formula  symmetry  case  method  remark  result
Cl3 Cr1 Cs1  C2/m  (100)-oriented surface, 6.2 Å slab  r²SCAN  not the ground state  average nearest-neighbor distance 2.621 angstrom; film thickness (nucleus to nucleus) 4.014 angstrom; minimum interatomic distance 2.374 angstrom
Ge1 Pd2 Si1  P4/mmm  (110)-oriented surface, 8.6 Å slab  PBE  -  average nearest-neighbor distance 2.550 angstrom; film thickness (nucleus to nucleus) 6.641 angstrom; minimum interatomic distance 2.474 angstrom
In2CS  P3m1  (11-20) surface, 7.6 Å film  PBEsol  -  average nearest-neighbor distance 2.232 angstrom; film thickness (nucleus to nucleus) 6.040 angstrom; minimum interatomic distance 2.090 angstrom
Al2 In3 P5  I-4m2  (100)-oriented surface, 4.0 Å slab  PBEsol  -  average nearest-neighbor distance 2.392 angstrom; film thickness (nucleus to nucleus) 2.721 angstrom; minimum interatomic distance 2.281 angstrom
AlN  F-43m  (110) surface, 7.8 Å film  PBE  -  average nearest-neighbor distance 1.853 angstrom; film thickness (nucleus to nucleus) 6.210 angstrom; minimum interatomic distance 1.796 angstrom
Ag  -  (111) thin film, t ≈ 7 Å, outermost Ag atoms replaced with Fe  PBE  -  average nearest-neighbor distance 2.781 angstrom; vertical distance between the top and bottom atoms 4.415 angstrom; first-neighbor distance from a substitutional site to the film's host atoms 2.781 angstrom
Ag2In  R-3m  (11-20) surface, 7.8 Å film  PBE  -  average nearest-neighbor distance 2.865 angstrom; film thickness (nucleus to nucleus) 6.825 angstrom; minimum interatomic distance 2.787 angstrom
C7 Si1  P3m1  (11-20)-oriented surface, 4.0 Å slab  PBEsol  -  average nearest-neighbor distance 1.486 angstrom; film thickness (nucleus to nucleus) 3.058 angstrom; minimum interatomic distance 1.382 angstrom
Al1 As3 Ga2  Imm2  (010)-oriented surface, 6.0 Å slab  PBEsol  -  average nearest-neighbor distance 2.454 angstrom; film thickness (nucleus to nucleus) 4.481 angstrom; minimum interatomic distance 2.442 angstrom
Ni2Cu3  C2/m  (001) surface, 8.0 Å film  PBE  -  average nearest-neighbor distance 2.450 angstrom; film thickness (nucleus to nucleus) 6.948 angstrom; minimum interatomic distance 2.411 angstrom
As1 Ga2 In1 P2  Cm  (010)-oriented surface, 6.0 Å slab  r²SCAN  -  average nearest-neighbor distance 2.386 angstrom; film thickness (nucleus to nucleus) 4.501 angstrom; minimum interatomic distance 2.312 angstrom
Co2 Fe1 Ni1  P4/mmm  (110)-oriented surface, 6.9 Å slab  PBEsol  -  average nearest-neighbor distance 2.389 angstrom; film thickness (nucleus to nucleus) 5.390 angstrom; minimum interatomic distance 2.358 angstrom
PbFCl-type ZrOS  -  (100)-oriented surface, 9.0 Å slab  r²SCAN  -  average nearest-neighbor distance 2.300 angstrom; film thickness (nucleus to nucleus) 8.569 angstrom; minimum interatomic distance 2.013 angstrom
As1 P1 Ti1 W1  Imm2  (010)-oriented surface, 5.0 Å slab  PBEsol  -  average nearest-neighbor distance 2.413 angstrom; film thickness (nucleus to nucleus) 3.702 angstrom; minimum interatomic distance 2.277 angstrom
Ga2 Ni3 Sb2  C2/m  (001)-oriented surface, 15.4 Å slab  PBE  -  average nearest-neighbor distance 2.433 angstrom; film thickness (nucleus to nucleus) 12.86 angstrom; minimum interatomic distance 2.366 angstrom
Li2NbBiO6  R-3  (11-20) surface, 5.3 Å film  PBE  -  average nearest-neighbor distance 1.952 angstrom; film thickness (nucleus to nucleus) 4.747 angstrom; minimum interatomic distance 1.767 angstrom